| compound | case | theory | remark | specific resistance added to the clean boundary's [fΩ m²] | specific resistance [fΩ m²] | mean electron reflection probability [%] | Landauer conductance per area [×10¹⁵ S/m²] |
|---|---|---|---|---|---|---|---|
| hydrogen-containing [1-10] symmetric tilt boundary Σ11(332) in bcc molybdenum | solute in interstitial positions, 4.3 per nm² of boundary area | LAK + Landauer transport | the same calculation in r2SCAN missed its lab check on pure metals' clean boundaries; may not be converged | -0.010 | 0.947 | 52.3 | 0.5520 |
| Sc-doped (11-21)[1-100] symmetric tilt grain boundary in hcp Ru | on Ru sites, solute coverage 2.39 atoms/nm² | r²SCAN + Landauer transport | this method missed its lab check on pure metals' clean boundaries; may not be converged | 0.179 | 0.575 | 47.4 | 0.8247 |
| fcc Cu Σ3(111)[1-10] symmetric tilt GB (coherent twin) with S solute | on Cu sites, solute coverage 3.01 atoms/nm² | LAK + Landauer transport | the same calculation in r2SCAN missed its lab check on pure metals' clean boundaries; the solute hardly binds there; the solute's site lies off the boundary plane; may not be converged | 0.384 | 0.409 | 31.3 | 0.7652 |